First-principles data

Q: What does PBE give for GaAlN2 (P3m1) (-3.6% biaxial strain in the (0001) plane, other dimensions held)?
A: The mean distance to the nearest neighbour is 1.880 Å, the shortest distance from Ga to its first shell of neighbours is 1.900 Å and the longest distance from Ga to its first shell of neighbours is 1.948 Å.

Q: What does PBE give for BGaInN₃ (P3m1, No. 156)?
A: The hole mass (harmonic mean over directions) is 0.404 m_e.

Q: What does r2SCAN give for Ge₇SeTe₆ (R3, No. 146) ((0001) plane strained biaxially by -3.6%, remaining dimensions unchanged) (remark: doubtful: the gap is so narrow that the bands may be crossed or inverted)?
A: The theoretical band gap is 0.1 eV.

Task: estimate the PBE+U result for O₉Pb₃Ti₂Zr (P4mm, No. 99).
Answer: hole mass (harmonic mean over directions) 0.599 m_e

Q: What does HSE06 give for GaO₃Sc (Cm, No. 8)?
A: The theoretical smallest direct gap is 4.510 eV.

Q: What does PBEsol give for HfN₄NbZr₂ (R3m, No. 160) (-1.5% uniaxial strain parallel to [0001])?
A: The mean transverse strain is 0.484 %.

Task: estimate the PBE+D3(BJ) result for Mo₂NbSe₈W (Pmm2, No. 25).
Answer: formation energy -0.7 eV/atom

Task: estimate the MACE-MPA-0 (machine-learned potential) result for HfO₈Sn₃ (R-3m, No. 166).
Answer: formation energy -2.1 eV/atom

Task: estimate the MACE-MPA-0+D3(BJ) (machine-learned potential) result for Al₂LaO₆Y (P4/mmm, No. 123) (at 1.5 GPa).
Answer: volume 10 Å³/atom

Q: What does rigid-ion Morse (force field) give for MgMnO2 (P3m1)?
A: The lowest optical phonon at the zone centre (negative if imaginary) is 42.17 cm⁻¹.

Q: What does PBE give for InMnO₃ (P6₃/mmc, No. 194) (-2.4% (0001) biaxial strain) (remark: not the ground state)?
A: The magnetic moment is 0.7 μB/atom.

Task: estimate the PBEsol result for an atomically thin sheet of CrFO.
Answer: magnetic moment 1.0 μB/atom

Q: What does PBE give for As₂Co₂Sr (I4/mmm, No. 139) (sheared by +6.75% between the [001] and [110] axes)?
A: The magnetic moment is 0.2 μB/atom.

Task: estimate the PBE result for Co₈Ti₇Zr (I4/mmm, No. 139).
Answer: lattice constant a 6.013 Å and lattice constant c 12.07 Å

Task: estimate the PW91 result for TiV2RuO6 (R3) (+1% biaxial strain in the (0001) plane).
Answer: density of states within about 0.2 eV of the Fermi level 0.433 states/eV per atom, spin polarisation near the Fermi level 96.93 % and largest spin moment on one atom 1.728 μB

Q: What does HSE06 give for Ba2TiSnO6 (Fm-3m)?
A: The theoretical smallest direct gap is 4.879 eV.